Calculated properties

amorphous Si3N4 surface terminated with 4.3 NH2 and 4.3 NH per nm², etch step (*N)2(*NH)SiF + HF(g) + HF(g) → (*N)2SiF2 + *NH2 + HF(g) (HF breaking the Si-N back bond (to *NH), with a second HF as the proton's relay), at the Si that starts bonded to F at 1.61, N at 1.70, N at 1.78 and N at 1.82 Å, whose 1.70 Å bond breaks, 1.16 nm² cell / r²SCAN+rVV10 (remark: not checked against measurements; a proton is already shared or passed in the adsorbed state; one patch of a glass that a learned potential made; one site of one small amorphous model; the surface is metastable, as it has a lower form) / co-adsorption energy of the two reactant molecules (negative if bound): -1.82 eV